* triclinic Cu2GeSe2Te2Zn [P1]: BEEF-vdW computed band gap 0.0 eV
* hexagonal C2SiTi4Zn [P-6m2]: DFT (PBEsol) density of states within about 0.2 eV of the Fermi level 0.526 states/eV per atom, shear modulus (Hill average) 98.68 GPa, Young's modulus (Hill average) 243.3 GPa, elastic constant C11 304.9 GPa, elastic constant C12 83.52 GPa, elastic constant C13 78.57 GPa
* Ag3NbS3Se [R3m]: r2SCAN meta-GGA computed smallest direct gap 2.125 eV
* HfTi2O6 [C2]: DFT (PBEsol) volume 13 Å³ per atom
* tetragonal P2ScTi2Zr [I4mm]: r2SCAN meta-GGA volume 17 Å³ per atom
* trigonal AsGa2InSb2 [P3m1], -3.6% biaxial strain in the (0001) plane: DFT-LDA density of states within about 0.2 eV of the Fermi level 0.120 states/eV per atom, energy relative to the unstrained cell 26.92 meV/atom, mean in-plane stress, positive in tension -4.336 GPa
* rhombohedral Br6InLiNa2 [R3]: r²SCAN+D3(BJ)-ATM electron effective mass 0.73 electron masses
* Ti3NiRh2 [P4/mmm]: DFT-LDA computed band gap 0.0 eV